{"compound": "Pd5Cd", "space_group": "C2/m", "method": "r2SCAN meta-GGA", "DOS within ~0.4 eV of EF [states/eV per atom]": 1.155, "G_VRH [GPa]": 47.22, "aggregate Young's modulus Y (VRH) [GPa]": 129.2, "Poisson's ratio from the Hill-averaged bulk and shear moduli": 0.368, "longitudinal wave velocity of the polycrystalline aggregate [km/s]": 4.442, "polycrystalline shear wave velocity [km/s]": 2.028}
{"compound": "Mo3 Nb4 Ru2(0001) surface", "space_group": "No. 164", "system": "film thickness 8.2 Å", "method": "MS-PBEl", "remark": "doubtful: it includes the strain energy of another functional's geometry", "surface energy [J/m²]": 3.48}
{"compound": "Cl6 Cs1 In1 V1", "space_group": "No. 149", "method": "DFT (PBEsol)", "remark": "not the ground state", "ΔHf [eV/atom]": -1.43}
{"compound": "Be1 Mg2 Se1 Te2", "space_group": "No. 8", "method": "HSE06 hybrid DFT", "mean atomic volume [Å3/atom]": 27.4}
{"compound": "LaCu2O4", "space_group": "I41/a", "method": "optPBE-vdW", "remark": "doubtful: it includes the strain energy of another functional's geometry", "ΔHf [eV/atom]": -1.85}
{"compound": "Cu3 Fr3 Sb2", "space_group": "No. 166", "method": "DFT (PBEsol)", "elastic tensor component C33 [GPa]": 38.28, "elastic tensor component C44 [GPa]": 7.86, "max. Γ phonon freq. (computed cell) [cm-1]": 248.6, "Poisson's ratio from the Hill-averaged bulk and shear moduli": 0.362, "longitudinal wave velocity of the polycrystalline aggregate [km/s]": 1.989, "polycrystalline shear wave velocity [km/s]": 0.924}
{"compound": "TiCo2Al", "space_group": "P4/mmm", "system": "Zr substituting for Ti, 1 in 8", "method": "DFT (PBEsol)", "DOS within ~0.4 eV of EF [states/eV per atom]": 0.695, "spin polarization near the Fermi level [%]": 14.28, "net μ_spin per cell [μ_B]": 5.237, "largest single-site spin moment (m_max) [μ_B]": 0.376}
{"compound": "SrPt3Ga2", "space_group": "P6/mmm", "method": "r2SCAN+SOC", "mean atomic volume [Å3/atom]": 18.3}
{"compound": "Fe1 Ga2 Ni5(100) surface", "space_group": "No. 139", "system": "film thickness 3.7 Å", "method": "DFT (PBEsol)", "mean nearest-neighbour distance [Å]": 2.367, "separation of the film's two opposite outermost atomic planes [Å]": 2.479, "closest atom–atom distance [Å]": 2.337}
{"compound": "Ga2 Hf1 Y2(100) surface", "space_group": "No. 127", "system": "film thickness 7.3 Å", "method": "DFT (PBEsol)", "electron work function [eV]": 3.10}
{"compound": "Al3 V5", "space_group": "No. 12", "system": "Nb substitutional on vanadium (next to 4 Al and 8 V), sublattice concentration 1/20", "method": "DFT (PBEsol)", "substitution energy E_sub [eV]": 0.11}
{"compound": "Cs2Li3Br5", "space_group": "C2/m", "system": "(010) surface, 8.7 Å film", "method": "HSE06 hybrid DFT", "valence band maximum below the vacuum level [eV]": 6.82}
{"compound": "Ga1 Rh2 V1(100) surface", "space_group": "No. 139", "system": "film thickness 7.8 Å", "method": "SOGGA", "remark": "doubtful: it includes the strain energy of another functional's geometry", "surface energy [J/m²]": 2.64}
{"compound": "Ge1 Ni2 Zn2(10-10) surface", "space_group": "No. 164", "system": "film thickness 13.6 Å", "method": "r2SCAN meta-GGA", "electron work function [eV]": 4.42}
{"compound": "CsLaIn2Br6", "space_group": "R3", "method": "PBE0", "computed largest gap near EF [eV]": 4.198, "computed energy of the lowest unoccupied state relative to the highest occupied state [eV]": 4.198}
{"compound": "Ga1 La2 Sb4", "space_group": "No. 115", "system": "neutral La vacancy defect, 28-atom cell, μi = μi(pure element)", "method": "DFT (PBEsol)", "E_form [eV]": 3.61}